First-principles data

With MACE-MPA-0 (machine-learned potential), we obtain for NiPdSi₂ (Pmn2₁, #31) (remark: without LO-TO splitting) a top optical phonon of 380 cm⁻¹.